{"formula": "Ga_As near the Al2O3/cation-terminated In0.5Ga0.5As(001) interface", "case": "interface 2: lower cation-terminated In0.5Ga0.5As(001) against Al2O3, depth in In0.5Ga0.5As: 4.7 Å, nearest neighbors of site: 2 Ga + 2 In", "xc": "HSE06", "remark": "one site in one model; not converged with the cell's size; this method missed its lab check", "trap energy ET − EV for the 0/-1 transition, with respect to the In0.5Ga0.5As valence band [eV]": 0.39, "Ec − E(0/-1), In0.5Ga0.5As [eV]": 0.13, "(0/-1) charge transition level above the VBM of amorphous Al2O3 [eV]": 2.29, "trap depth below the conduction band of amorphous Al2O3, 0/-1 transition [eV]": 3.14}
{"formula": "In on the P sublattice near the interface of an In0.5Ga0.5As film pseudomorphic to InP(001)", "case": "8.1 Å into the InP from interface 1, site bonded to 4 In", "xc": "TASK", "remark": "one site in one model; the same calculation in HSE06 missed its lab check", "trap energy ET − EV for the +1/0 transition, with respect to the In0.5Ga0.5As valence band [eV]": 0.08, "trap energy ET − EV for the 0/-1 transition, with respect to the In0.5Ga0.5As valence band [eV]": 0.43}